Simulation summary

In-Ga-Zn oxide (amorphous, 4:1:1 metal atomic ratio), Zn atom (neighbours O at 1.87, 1.95, 1.96 and 2.09 Å; nearest metal In at 2.94 Å), pristine, quenched model 4
functional: LAK ΔSCF on r2SCAN geometries
remark: not checked against measurements; a learned potential made the glass
Zn 2p binding energy relative to the average for zinc in the defect-free film: 0.29 eV

N_O defect in a-In-Ga-Zn-O with a cation ratio of In:Ga:Zn = 3:2:1, at an O site with original In–O bond lengths of 2.08, 2.13 and 2.27 Å, EF at the CBM, referenced to ½N₂ and ½O₂
functional: HSE06 (relaxed in HSE06)
remark: a learned potential made the glass; not checked against measurements, and a related check on crystals missed; one site in one model
energy required to form the defect in charge state +1: 5.12 eV
energy required to form the defect in charge state 0: 4.56 eV
energy required to form the defect in charge state -1: 3.55 eV

gaseous AlHEt2, name: diethylhydridoaluminium
functional: ωB97X-D3(BJ)
zero point energy (ZPE): 3.704 eV

amorphous In-Ga oxide (In:Ga = 1:1), O atom (bonded to 1 In and 2 Ga at 1.86 to 2.16 Å), defect-free, quenched sample 1
functional: r2SCAN
remark: such values missed their lab check; a learned potential made the glass; the sign means little, as η is near 1
¹⁷O quadrupole coupling C_Q (eQV_zz/h): 3.70 MHz
ηQ: 0.91

gas-phase SnCl(NH₂)₂ fragmenting into Sn(NH₂)₂ and atomic chlorine
functional: r2SCAN-D4//ωB97X-D3(BJ)
remark: not checked against measurements
ΔE_diss(0 K): 2.29 eV

gas-phase dissociative electron attachment e⁻ + Hdmpd → CH3CCHC(CH2)CH3 + CH3⁻, parent molecule: 2,4-dimethyl-1,3-pentadiene
functional: CCSD(T)//ωB97X-D3(BJ)
remark: not checked against measurements
thermochemical threshold at 0 K: 4.01 eV

rutile TiO2 [P42/mnm], Fe on Ti's site, charge +1, spin 3/2, about C2v symmetry, nucleus: O with 1 Fe at 1.77 Å and 2 Ti at 2.11 Å, 1.77 Å from the atom with the most spin
functional: r2SCAN on HSE06 geometries
remark: this charge is never the stable one; the ground state is unsure
CQ(¹⁷O): -7.13 MHz
Voronoi atomic spin population ρ: 0.122 electrons

BH₂(ads) on Cl-precovered Rh(111) with an Cl areal density of 6.0 × 10^14 cm⁻², 1.01 nm² of surface per periodic cell
functional: rev-vdW-DF2
remark: this method missed its lab check on clean surfaces
formation energy ΔEf with respect to gaseous BH₃ and H₂: -2.01 eV
adsorption energy penalty vs. the clean surface (positive = weaker binding): 0.28 eV

gas-phase reaction Si(CH3)3(OCH(CH2N(CH3)2)(CH3)) → Si(CH3)3(OCH(CH2NCH3)(CH3)) + CH3
functional: a collision-limit estimate on ωB97M(2)//PBE0-D3(BJ) with Lindemann falloff
remark: not checked against measurements
log10 of an upper bound on the rate constant in s⁻¹ at 300 °C, in 100 Pa of N₂: -10.3

RuCpEt(CO)2 adsorbed on diamond(100)-(2×1), with one H on each dimer atom, coverage 0.99 per nm², intact
functional: RPBE-D3//r2SCAN+rVV10
remark: not checked against measurements
adsorption energy (negative if bound): -0.57 eV

V_O + N near the interface of a-SiO₂ on a-InGaZnO₄ (model 2), in the amorphous InGaZnO₄, 1.3 Å away from interface 2
functional: HSE06
remark: one site in one model; shallow levels aren't counted; the passivant doesn't stay bonded at the defect; includes a wider rearrangement of the stack
preferred charge state for a Fermi level at the valence band top of amorphous InGaZnO₄: 4 e
defect charge state with the Fermi level at the conduction band edge of amorphous InGaZnO₄: -1 e

β-Ga₂O₃ (space group C2/m) doped with 1.6×10²¹ cm⁻³ Hf (4.17% substitution on the Ga sublattice), periodic array of neutral dopants, site beside 6 O, at the undoped r2SCAN lattice, site symmetry m
functional: r2SCAN
remark: the same calculation in HSE06 missed its lab check
relative change in optical effective mass due to spin-orbit coupling for the undoped host with rigid bands at the same electron density: 0.0 %

the aqueous cleavage of the Si-N bond of Si(NHSiH3)3-NH2 (a cluster model of silicon nitride) by HF2⁻ with NH4⁺, 3 further explicit waters, etchant at 1 mol/L, its parts already together, associative path
functional: ωB97M-V/SMD//B3LYP-D4
remark: this method missed its lab check; the change with temperature is unreliable; ωB97M-V's Si-N barriers are far below those from measured etch rates
Gibbs free energy barrier at 80 °C (largest rise from the reactants or any preceding minimum): 43.1 kJ/mol
decadic logarithm of the Eyring–Polanyi rate per bond in s⁻¹ at 80 °C with the pre-formed etchant complex at 1 mol dm⁻³: 6.5

Al₃Ni [Pnma], point defect V_{Ni}
functional: RPBE
remark: the same calculation in r2SCAN missed its lab check on diffusion in compounds; a lower path may exist
activation energy for migration along [100]: 2.38 eV
Ea for diffusion ∥ a, including the formation energy, stoichiometric material at 300 °C: 3.36 eV
migration barrier along c: 2.38 eV
Ea of diffusion along [001], formation energy included, stoichiometric material at 300 °C: 3.36 eV

TaN(100) (cubic, clean, distorted), Mo atom (bonded to 6 F, and to N of the surface) of intact adsorbed MoF6, 0.65 nm⁻² coverage
functional: RPBE ΔSCF on r2SCAN+rVV10 geometries
remark: its lab check passed, but had no case like this; the thin slab distorts; the surface is metastable, as it has a lower form; the slab is probably too thin, so it may be 0.4 eV off; its calibration, in a metal, may not carry over; at best metastable, as a reacted form is lower; less sure for a transition metal in a compound
BE(Mo 3d5/2) relative to the Fermi edge with single-line experimental calibration: 229.95 eV

Si(110) surface with each topmost Si atom bonded to one H atom, etch step (*Si)(*SiH)2SiF + F2(g) → (*Si)(*SiH)SiF2 + *SiHF (F2 breaking the Si-Si chain bond), computational cell spanning 1.25 nm² in the surface plane
functional: r2SCAN+rVV10
remark: the molecule's second half may instead land elsewhere or escape
change in zero-point energy from the separated reactants to the product: 0.10 eV

the reaction N2* → 2 N* on Al-terminated θ-CuAl2(001)
functional: harmonic transition-state theory on optB88-vdW//rev-vdW-DF2
remark: the same calculation in rev-vdW-DF2 missed its lab check on barriers; the surface itself rearranges
base-10 logarithm of the forward reaction rate constant in s⁻¹ at 200 °C: 5.8
base-10 logarithm of the forward reaction rate constant in s⁻¹ at 300 °C: 7.1
base-10 logarithm of the forward reaction rate constant in s⁻¹ at 400 °C: 8.0

clean Mo(110) surface, reaction [C4H9S]* + Mo(NtBu)2(NMe2)2 → NMe2* + [C4H9S]Mo(NtBu)2(NMe2) (Mo(NtBu)2(NMe2)2 = bis(tert-butylimido)bis(dimethylamido)molybdenum) at a full inhibitor layer of butanethiol (bound by BuSH → C4H9S* + ½ H2; 5.9 per nm²), 1.54 nm² surface unit cell, gas-phase pressure of 10 Pa
functional: transition-state theory on optB88-vdW//r2SCAN+rVV10
remark: not checked against measurements; a surface atom is drawn up, over an unknown barrier; an inhibitor lifts off the surface, over an unknown barrier; from a constrained structure, not a true saddle; with estimated vibrations
decadic logarithm of the rate coefficient in s⁻¹ for reaction out of the adsorbed state at 250 °C: -69.0

Ge(001)-2x1 with a chemisorbed H layer, band of the symmetric Ge-H stretch of GeH2 bonded to two Ge (2 modes per cell) at the reacting site before the step H* + H* → H2(g) (with both atoms from the first of two neighbouring top atoms that aren't dimerised (GeH-H and GeH-H); each site atom also has an outer H), cell covering 2.6 square nanometres
functional: r2SCAN+rVV10
intensity-weighted mean harmonic frequency: 2068 1/cm
Morse estimate of the anharmonic vibrational wave number: 1989 1/cm
vibrational wavenumber in the harmonic approximation with hydrogen exchanged for deuterium: 1470 1/cm

Al-terminated RuAl(100) with one Al atom in the surface plane replaced by Sb
functional: RPBE on rescaled rev-vdW-DF2 geometries
remark: the same calculation in rev-vdW-DF2 missed its lab check on pure metals
reaction energy of Sb-for-Al substitution by SbH₃ gas, with 3/2 H₂(g) and solid Al as by-products: -0.97 eV
segregation energy E_seg with respect to the same type of site at a depth of 5.8 Å (negative if this site is favoured): -1.05 eV

an isolated pair of neutral He and Ar atoms, lowest electronic state found
functional: scalar-relativistic r2SCAN
energy of the highest occupied orbital at an internuclear distance of 1.2 Å: -4.97 eV
energy of the highest occupied orbital at an internuclear distance of 1.3 Å: -6.07 eV
energy of the highest occupied orbital at an internuclear distance of 1.4 Å: -7.06 eV
energy of the highest occupied orbital at an internuclear distance of 1.5 Å: -7.90 eV
energy of the highest occupied orbital at an internuclear distance of 1.6 Å: -8.59 eV
energy of the highest occupied orbital at an internuclear distance of 1.8 Å: -9.54 eV

P21/c HfO₂ with 18.8% of the cations replaced by Sm, charge-balanced by O vacancies at 4.69% site concentration, cell and ions relaxed to zero stress, single Hf₂₆Sm₆O₆₁ SQS cell
functional: r2SCAN
mean static dielectric constant at fixed strain: 17.8
smallest principal component of the clamped static dielectric tensor: 15.7
ε2^S (static, ε1^S ≤ ε2^S ≤ ε3^S, principal values): 18.4
maximum principal value of the clamped static dielectric tensor (constant strain): 19.3

a free-standing (100) film of 5 cation layers cut from antipolar orthorhombic (Pbca) ZrO2, indexed on a 10.1 × 5.3 × 5.1 Å cell, bare
functional: r2SCAN+rVV10
remark: not checked against measurements; it may have no barrier to the lower form; only metastable
distance between cation planes 1 and 2, counting from the side with the higher vacuum potential: 2.282 Å
distance between cation planes 2 and 3, counting from the side with the higher vacuum potential: 2.714 Å
distance between cation planes 3 and 4, counting from the side with the higher vacuum potential: 2.531 Å
distance between cation planes 4 and 5, counting from the side with the higher vacuum potential: 2.652 Å

gas-phase dissociative electron attachment e⁻ + SnEt2 → SnEt⁻ + C2H5
functional: PBE0-D3(BJ)//ωB97X-D3(BJ)
remark: not checked against measurements
thermochemical threshold at 0 K: 1.09 eV